Calculated properties

Calculations on Ca2Co3Au (No. 166) (+2% biaxial strain parallel to (10-10)) with CHGNet 0.3.0 (machine-learned potential) (remark: without LO-TO splitting) yield a top optical phonon of 216 cm⁻¹.

Calculations on SrPtCu4 (No. 187) with PBEsol yield a resistivity at 300 K of 9.4 μΩ cm.